| Compound | Symmetry | Functional | Minimum direct energy gap less the fundamental gap with the dielectric-dependent hybrid DD-r²SCANH [eV] |
|---|---|---|---|
| MgO3Zn2 | Cmc2_1 | DD-r2SCANH with spin-orbit coupling | 0.00 |